Calculated properties

Task: estimate the HSE06+D3 result for CO2 [Pbcn].
Answer: conduction-band effective mass 0.71 m0

Task: estimate the DFT (PBEsol) result for Sr6TeS4Se [C2/m] (remark: doubtful).
Answer: conduction-band effective mass 0.40 m0

Task: estimate the DFT (PBEsol) result for Li9BiSb2 [Immm] (biaxially strained by -1.5% in the (001) plane) (remark: doubtful).
Answer: conduction-band effective mass 0.36 m0

Task: estimate the GFN1-xTB (tight binding) result for an ultrathin sheet of WMo2S6 (under an in-plane biaxial strain of +4.5%).
Answer: conduction-band effective mass 0.47 m0

Q: What does DFT (r2SCAN) give for Cd2Be3O5 [I-4m2]?
A: The conduction-band effective mass is 0.33 m0.

Task: estimate the DFT (r2SCAN) result for Mg3ZnSn2Si2O12 [P1].
Answer: conduction-band effective mass 0.39 m0

Task: estimate the TPSS result for K5H4Br [R-3m] (remark: doubtful).
Answer: conduction-band effective mass 0.64 m0

Q: What does DFT (LDA) give for Ne [Fm-3m]?
A: The conduction-band effective mass is 0.77 m0.
Measurements on Ne (solid, Fm-3m) find an electron mass of 0.5 m_e (from Wannier series of CH3I impurity, impurity exciton spectra).

Q: What does DFT (r2SCAN) give for ZrGeSiN4 [Imma] (biaxially strained by +0.5% in the (001) plane)?
A: The conduction-band effective mass is 0.40 m0.

Q: What does DFT (PBEsol) give for In4GaP5 [I-4]?
A: The conduction-band effective mass is 0.06 m0.

Task: estimate the DFT (PBEsol) result for SrTa2P2O11 [Cm].
Answer: conduction-band effective mass 0.90 m0

Q: What does TASK give for C9H8BrNS [P-1] (remark: doubtful)?
A: The conduction-band effective mass is 3.70 m0.

Task: estimate the r2SCAN+rVV10 result for C10H8N2S2 [P21/c] (under 6 GPa) (remark: doubtful).
Answer: conduction-band effective mass 0.89 m0

Q: What does TPSS give for Ba3PbO4 [Cmmm] (remark: doubtful)?
A: The conduction-band effective mass is 0.67 m0.

Task: estimate the EV93 result for Ag2SbAlSe4 [Ama2] (remark: doubtful: the gap is so narrow that the bands may be inverted).
Answer: conduction-band effective mass 0.43 m0

Q: What does DFT (r2SCAN) give for zinc-blende BeSe [F-43m] (-3% biaxial strain in the (111) plane)?
A: The conduction-band effective mass is 0.34 m0.

Task: estimate the TASK result for H3Se2 [P1].
Answer: conduction-band effective mass 0.76 m0

Q: What does PBEsol+U give for NiO [R-3m] (-0.75% uniaxial strain along [1-100]) (remark: doubtful)?
A: The conduction-band effective mass is 1.12 m0.

Task: estimate the DFT (LDA) result for C8H4N2Se2 [P21/c] (keeping the C8H4N2S2 lattice) (remark: doubtful).
Answer: conduction-band effective mass 6.04 m0

Q: What does DFT (PBEsol) give for orthorhombic Bi2Se3 (biaxially strained by +0.75% in the (001) plane)?
A: The conduction-band effective mass is 0.18 m0.
In experiments on unstrained Bi2Se3 (trigonal, R-3m), the electron mass is 0.15 m_e (density-of-states).

Task: estimate the DFT (PBEsol) result for Ag2ZnBr4 [Aem2].
Answer: conduction-band effective mass 0.25 m0

Task: estimate the DFT (LDA) result for C18H10Cl2 [P-1] (remark: doubtful).
Answer: conduction-band effective mass 5.21 m0

Q: What does DFT (PBEsol) give for Al4SnSb2Se [I-42m] (remark: doubtful)?
A: The conduction-band effective mass is 0.11 m0.

Task: estimate the PBEsol+D3 result for CdTe [R-3m].
Answer: conduction-band effective mass 0.12 m0
In the lab, CdTe (F-43m) shows an electron mass of 0.11 m_e (density-of-states).